Q: What does r2SCAN molecular dynamics give for one impact of a neutral 5 eV Cl atom on (100)-oriented Si slab with a 2×1 reconstruction and every dimer atom singly terminated by Cl (incident along the normal, aimed at a point 0.1 Å from the highest Si atom, on a line that passes 0.75 Å from Cl 1.9 Å above the top and 0.10 Å from Si at the top, slab at 0 K, depths below the host's highest atom, negative above it) (remark: one trajectory, not a mean)?
A: The projectile depth after 88.4 fs is -3.00 Å, the projectile depth after 129.9 fs is -2.91 Å, the projectile depth after 171.9 fs is -3.01 Å, the projectile depth after 213.7 fs is -2.69 Å, the projectile depth after 285.3 fs is -1.88 Å and the projectile depth after 324.3 fs is -1.51 Å.

Task: estimate the r2SCAN molecular dynamics result for one impact of a neutral 4 eV Xe atom on bare Pt(111) (incident at 45° from the normal, on a line that passes 1.69 Å from Pt at the top and 0.41 Å from Pt at the top, slab at 0 K, depths below the host's highest atom, negative above it) (remark: one trajectory, not a mean).
Answer: projectile depth after 1.3 fs -4.28 Å, projectile depth after 27.2 fs -3.83 Å, projectile depth after 53.7 fs -3.36 Å, projectile depth after 80.2 fs -2.90 Å, projectile depth after 107.3 fs -2.46 Å and projectile depth after 131 fs -2.19 Å

Task: estimate the r2SCAN molecular dynamics result for one impact of a neutral 8 eV He atom on pristine W(100) (incidence: normal, impact parameters: 1.16 Å and 1.63 Å (two first-layer W atoms), slab temperature: 0 K, depth origin: topmost host atom, positive downward) (remark: one trajectory, not a mean).
Answer: projectile depth after 23.8 fs -0.69 Å, projectile depth after 28.3 fs -1.20 Å, projectile depth after 32.1 fs -1.73 Å, projectile depth after 35.7 fs -2.26 Å, projectile depth after 39.2 fs -2.80 Å and projectile depth after 42.7 fs -3.33 Å

Q: What does r2SCAN molecular dynamics give for one impact of a neutral 5 eV O atom on clean monoclinic HfO2(-111) surface (incident along the normal, aimed at a point 0.1 Å from the highest Hf atom, on a line that passes 1.69 Å from O at the top and 0.10 Å from Hf 0.9 Å below the top, slab at 0 K, depths below the host's highest atom, negative above it) (remark: one trajectory, not a mean)?
A: The projectile depth after 1.2 fs is -3.16 Å, the projectile depth after 9.2 fs is -2.53 Å, the projectile depth after 17.1 fs is -1.90 Å, the projectile depth after 24.7 fs is -1.27 Å, the projectile depth after 34.5 fs is -0.62 Å and the projectile depth after 45.4 fs is -1.07 Å.

Task: estimate the r2SCAN molecular dynamics result for one impact of a neutral 14 eV Ar atom on (0001)-oriented graphite (incident axis tilted 60° from the surface normal, two top-layer C atoms 1.62 and 0.99 Å off axis, slab T = 0 K, depth from the top host atom (+ below, − above)) (remark: one trajectory, not a mean).
Answer: projectile depth after 51.2 fs -1.91 Å, projectile depth after 70.5 fs -2.12 Å, projectile depth after 89.8 fs -2.57 Å, projectile depth after 109 fs -3.08 Å and projectile depth after 128.2 fs -3.60 Å